{"formula": "ordered Mo0.5W0.5O3", "sg": "Amm2, No. 38", "xc": "PET-OMAD-S (machine-learned potential)", "remark": "doubtful: the cell and its end members may not have kept one structure", "WO3–MoO3 mixing energy (Cmcm endmembers as reference) [meV per atom]": 1.930}